Calculated properties

HSE06 gives substitutional nitrogen neighboring the oxygen interstitial in diamond-cubic Ge (at the measured lattice, charge 0, spin 1/2, about C1 symmetry, nucleus: Ge with 4 Ge at 2.45 Å, 6.17 Å from the atom with the most spin) (remark: the isotropic part lacks core polarization) a principal ⁷³Ge hyperfine value (smallest in size) of -8.96 MHz, a principal ⁷³Ge hyperfine value (middle in size) of -9.27 MHz and a principal ⁷³Ge hyperfine value (largest in size) of -12.2 MHz.

r²SCAN gives bismuth replacing sulfur in zinc-blende ZnS (remark: the spin is unsure) a local moment on the Bi atom (charge 0, in its PAW sphere) of 0.42 μB.

r2SCAN on HSE06 geometries predicts that N on O's site next to a vacancy of Al in theta-Al2O3 [C2/m] (charge -2, spin 1, on the Al site with 4 O at a mean 1.77 Å and the O site with 3 Al at a mean 1.83 Å, about Cs symmetry, nucleus: Al with 6 O at 1.84 to 1.96 Å, part of the defect, 3.53 Å from the atom with the most spin) (remark: the isotropic part lacks core polarization) has an isotropic ²⁷Al hyperfine coupling a of -0.17 MHz and an axial ²⁷Al hyperfine coupling b (A∥ = a + 2b) of 0.45 MHz.

r²SCAN gives an In atom (bonded to 6 O; 3.73 Å from the defect) at an O vacancy holding two H (charge 0; as two H on metals; the missing O was bonded to 3 In; nearest metals In at 1.8 Å, In at 2.2 Å, In at 2.3 Å, In at 3.1 Å and In at 3.3 Å) in amorphous In-Zn-O with In:Zn = 5:1 (remark: not checked against measurements; a learned potential made the glass; includes a lasting rearrangement of the glass; with the core hole its sign may differ) an initial-state In 1s binding-energy shift (relative to its element's mean in the defect-free film) of -0.17 eV and an initial-state In 1s binding-energy shift (relative to the same atom without the defect) of 0.10 eV.

r²SCAN gives an O atom (bonded to 1 In and 2 Ga; 3.72 Å from the defect) at an O vacancy holding one H (charge +1; as H on metal; the missing O was bonded to 4 In; nearest metals In at 2.0 Å, In at 2.2 Å, In at 2.4 Å, In at 2.6 Å and In at 3.3 Å) in amorphous In-Ga-O with In:Ga = 3:1 (remark: not checked against measurements; a learned potential made the glass; without the cell's charged background, about 0.2 eV higher per unit of positive charge; with the core hole its sign may differ) an initial-state O 1s binding-energy shift (relative to its element's mean in the defect-free film) of 0.11 eV and an initial-state O 1s binding-energy shift (relative to the same atom without the defect) of 0.10 eV.

r²SCAN gives an In atom (bonded to 5 O; 2.61 Å from the defect) at interstitial H (charge +1; as a hydroxyl; nearest metals In at 2.6 Å, In at 2.6 Å, In at 2.6 Å, In at 2.7 Å and In at 2.8 Å) in In$_{2}$O$_{3}$ in the amorphous phase (remark: not checked against measurements; a learned potential made the glass; without the cell's charged background, about 0.2 eV higher per unit of positive charge; with the core hole its sign may differ) an initial-state In 1s binding-energy shift (relative to its element's mean in the defect-free film) of 0.25 eV and an initial-state In 1s binding-energy shift (relative to the same atom without the defect) of 0.17 eV.

r²SCAN gives a Ga atom (bonded to 4 O at 1.86 to 1.91 Å) in amorphous Ga-Zn-O with Ga:Zn = 2:1 (defect-free, melt-quenched sample 6) (remark: such values missed their lab check; a learned potential made the glass) a quadrupole coupling C_Q of ⁷¹Ga of -18.8 MHz and a field-gradient asymmetry η of 0.62.

r2SCAN with HSE06 band edges gives interstitial Fe in Ga7AlAs8 [F-43m] (an ordered alloy) (remark: a lower state may be missing; such peaks were too low in GaN) an emission peak if radiative (hole capture at charge 0) of 0.88 eV.

HSE06 on r2SCAN geometries gives the indium vacancy in the core of the 30° In-core Shockley partial in InP [F$\bar{4}$3m, no. 216] (Burgers vector 1/6⟨112⟩, line along ⟨110⟩, glide plane (111), core structure: glide set, with its core atoms paired along the line, one defect per 16.7 Å of line) (remark: not checked against measurements; a neighbour fills the vacancy at the core or in the bulk) a most stable charge state (at the core, Fermi level 65% of the way up the gap) of 1 e, a most stable charge state (in the bulk, Fermi level 65% of the way up the gap) of 1 e, a transition level above the bulk valence band (+3/+1, in the bulk) of 0.39 eV and a transition level above the bulk valence band (+1/-3, in the bulk) of 1.08 eV.

RPBE//rev-vdW-DF2 predicts that the decomposition of surface-bound Ir(CH$_{2}$CHCH$_{2}$)$_{3}$ to surface-bound Ir(CH$_{2}$CHCH$_{2}$)$_{2}$(CH$_{2}$CHCH) and H on Ir(211) with 2.2 coadsorbed CH$_{2}$CHCH$_{2}$ per nm² (periodic surface cell of 1.82 square nanometres) has an energy of the transition state relative to the gas-phase reactant of 1.34 eV and an energy of the transition state less that on the clean surface, both relative to the gas of 4.04 eV.

r2SCAN+rVV10 gives the reaction Si-H + H2 → Si-H + H2 of one molecule with one Si-H bond in silicon-rich hydrogenated amorphous silicon nitride (SiN:H) with 13% H (modelled as Si52N56H16) (at one 1.46 Å bond picked as typical, with the attacked Si bonded to 1 H, 2 N and 1 Si, and the leaving H to 1 Si) (remark: this method missed its lab check on reaction energies; the glass is a bond-switching model; an exchange, so it measures only a rearrangement of the glass) a free energy of reaction (each gas at 1 bar, with the by-product removed to the gas, 25 °C) of 0.00 eV, a free energy of reaction (each gas at 1 bar, with the by-product removed to the gas, 400 °C) of 0.00 eV and a free energy of reaction (each gas at 1 bar, with the by-product removed to the gas, 900 °C) of 0.00 eV.

HSE06 on r2SCAN geometries predicts that an H on metal at an O vacancy holding one H (charge -1; with two electrons trapped on metals) in amorphous Ga-Zn-O with Ga:Zn = 1:1 (remark: such values missed their lab check, which had only other elements; a learned potential made the glass; some sites may ionize in a larger cell; some sites aren't minima in HSE06; some sites include a lasting rearrangement of the glass) has a size of the quadrupole coupling C_Q of ²H (mean over the 11 sites where it's bonded to 1 Ga and 1 Zn) of 0.068 MHz and a size of the quadrupole coupling C_Q of ²H (mean over the 8 sites where it's bonded to 2 Zn) of 0.072 MHz.

harmonic transition-state theory on r2SCAN+rVV10//rev-vdW-DF2 gives the dissociation of adsorbed Al(C$_{2}$H$_{5}$)$_{2}$ into adsorbed Al(C$_{2}$H$_{5}$) and C$_{2}$H$_{5}$ on the Al-terminated Ni$_{2}$Al$_{3}$(10$\bar{1}$1) surface (remark: the same calculation in rev-vdW-DF2 missed its lab check on barriers; the saddle has no imaginary mode on a rigid slab) a log10 of the forward rate constant in s⁻¹ (200 °C) of 11.6, a log10 of the forward rate constant in s⁻¹ (300 °C) of 11.7, a log10 of the forward rate constant in s⁻¹ (400 °C) of 11.8 and a log10 of the backward rate constant in s⁻¹ (300 °C, per site at unit coverages) of 6.3.

HSE06 ΔSCF on r2SCAN geometries gives an O atom (of a hydroxyl; neighbours Ga at 1.93 Å (which has 5 O), In at 2.34 Å (6 O), In at 2.40 Å (5 O); H at 0.984 Å; 0.98 Å from the defect) at interstitial H (charge -1; as a hydroxyl; nearest metals Ga at 2.4 Å, In at 2.5 Å, In at 2.7 Å, In at 2.9 Å and In at 3.0 Å) in amorphous In-Ga-O with In:Ga = 2:1 (remark: a learned potential made the glass; the structure isn't a minimum in HSE06; it may ionize in a larger cell; metals trap two of the electrons, and in HSE06 such forms are almost never as stable as charge +1; without the cell's charged background, about 0.2 eV higher per unit of positive charge) a core-level O 1s binding-energy shift (relative to its element's mean in the defect-free film) of 1.64 eV.

PBEsol on HSE06 geometries predicts that boron replacing silicon neighboring magnesium replacing silicon in 4H-SiC (4H polytype, charge -2, spin 1/2, on the quasi-cubic site of Si and the quasi-cubic site of Si, about C1 symmetry, nucleus: B with 4 C at 1.67 to 1.78 Å, part of the defect, 1.67 Å from the atom with the most spin) has an isotropic ¹¹B hyperfine coupling a of -13.5 MHz, an axial ¹¹B hyperfine coupling b (A∥ = a + 2b) of 1.09 MHz, a quadrupole coupling eQVzz/h of ¹¹B of -0.57 MHz and a net spin on the atom (in its Voronoi cell) of 0.004 electrons.

PBEsol predicts that the Ge impurity on the (111) surface of Cu [Fm$\bar{3}$m, no. 225] (unreconstructed vicinal (557) surface, A-type steps, terrace width 12.4 Å, one Ge per 7.6 Å of step length, relative to Ge substituting for a surface Cu atom at the terrace center) (remark: not checked against measurements; sensitive to the k-mesh) has a site energy (in place of a step-edge Cu atom) of -0.13 eV, a site energy (in place of a top-layer Cu atom at the step's foot) of 0.25 eV, a site energy (attached to the step as an adatom, with the extra Cu atom at the bulk's energy) of 0.14 eV and a site energy (as an adatom on the terrace, with the extra Cu atom at the bulk's energy) of 1.00 eV.